Cu2GaAlSe4 (Aem2), +3.6% biaxial strain in the (001) plane, other dimensions held; r²SCAN; calculated band gap: 0.0 eV; vs experiment: unstrained CuAl0.5Ga0.5Se2 (alloy): band gap = 2.21 eV (single crystal, 10 K, from A exciton series, wavelength-modulated reflectivity)
Ta₃Os (Pm3̄n), under uniaxial strain of -0.75% in the [110] direction; PBEsol; calculated band gap: 0.0 eV
tetragonal perovskite SrSnO₃, external pressure of 3 GPa; HSE06; calculated band gap: 3.7 eV; vs experiment: SrSnO3 (Pnma) at ambient pressure: band gap = 4.16 eV
ZnBiP (P3m1); LDA; calculated band gap: 0.0 eV